{"formula": "orthorhombic GaPdSc", "sg": "Pnma", "case": "(001) surface, 11.2 Å thick film", "xc": "r2SCAN meta-GGA", "density of states N(E) averaged over approximately E_F ± 0.2 eV [states/eV per atom]": 0.738}
{"formula": "rhombohedral WTa₃C₃", "sg": "R3m", "case": "(112̄0) surface, 7.7 Å thick film", "xc": "HSE06 hybrid DFT", "density of states N(E) averaged over approximately E_F ± 0.2 eV [states/eV per atom]": 0.345}
{"formula": "monoclinic MnSn₂Te₄", "sg": "C2/m", "case": "(100) surface, 6.8 Å thick film", "xc": "HSE06 hybrid DFT", "density of states N(E) averaged over approximately E_F ± 0.2 eV [states/eV per atom]": 0.314, "spin polarization P close to the Fermi level [%]": 23.40, "highest spin moment of any atom [Bohr magnetons]": 4.269}
{"formula": "PdNi2Sn4", "sg": "C2/m", "case": "(001) surface, 10.1 Å film", "xc": "r2SCAN meta-GGA", "density of states N(E) averaged over approximately E_F ± 0.2 eV [states/eV per atom]": 0.546}